{"compound": "cubic BaCaNbO6Ta", "space_group": "No. 216", "method": "HSE06", "density of states within about 0.2 eV of the Fermi energy [states/eV per atom]": 0.223}
{"compound": "tetragonal Al9Nb4NiRu2", "space_group": "No. 99", "method": "BEEF-vdW", "V/N [Å^3/atom]": 15.5}
{"compound": "CsLiHgF6", "space_group": "P-31m", "method": "PET-MAD-S 1.6 (machine-learned potential)", "formation energy from the elements [eV atom⁻¹]": -1.80}
{"compound": "trigonal Cd6S2SeTe3", "space_group": "No. 156", "system": "-1.6% biaxial strain parallel to (10-10)", "method": "r2SCAN", "calculated E_g (direct) [eV]": 0.405}
{"compound": "monoclinic CoI3", "space_group": "No. 12", "system": "+1.6% [010] uniaxial strain, lateral dimensions fixed", "method": "SCAN0", "calculated E_g (direct) [eV]": 2.677}
{"compound": "tetragonal Pd12TiV2Zr", "space_group": "No. 139", "method": "PBEsol+SOC", "density of states within about 0.4 eV of the Fermi energy [states/eV per atom]": 0.697, "largest single-site spin moment (m_max) [μ_B]": 1.393, "magnitude of the largest atomic orbital magnetic moment [μ_B]": 0.020}
{"compound": "ZnHg3STe3", "space_group": "Pmm2", "method": "PBEsol", "formation energy from the elements [eV atom⁻¹]": -0.21}
{"compound": "tetragonal HfO10V2W", "space_group": "No. 75", "system": "under 7.5 GPa pressure", "method": "PBEsol", "strong-absorption onset (α = 10 μm⁻¹) [eV]": 3.138, "reflectivity at 589 nm [%]": 21.50, "n(589 nm)": 2.721, "k (589 nm)": 0.139, "n(193 nm)": 1.840, "k (193 nm)": 1.324}
{"compound": "tetragonal La3Ni2S6", "space_group": "No. 139", "method": "PBEsol", "density of states within about 0.4 eV of the Fermi energy [states/eV per atom]": 0.564, "G_VRH [GPa]": 30.73, "E_VRH [GPa]": 81.73, "second-order elastic constant C11 [GPa]": 124.5, "second-order elastic constant C12 [GPa]": 80.04, "second-order elastic constant C13 [GPa]": 47.09}
{"compound": "orthorhombic MgMn2NP", "space_group": "No. 63", "method": "PBEsol", "density of states within about 0.2 eV of the Fermi energy [states/eV per atom]": 0.807}
{"compound": "AgCuHgSnTe4", "space_group": "I-4", "system": "+1.5% uniaxial strain along [100]", "method": "PBEsol0", "remark": "doubtful: the run may have ended in a false, metastable or unconverged electronic or spin state", "calculated E_g (direct) [eV]": 0.202}
{"compound": "orthorhombic Cl3OP", "space_group": "No. 31", "method": "r2SCAN+D3(BJ)", "remark": "doubtful", "harmonic average of the effective mass of holes over crystal directions [m₀]": 2.530}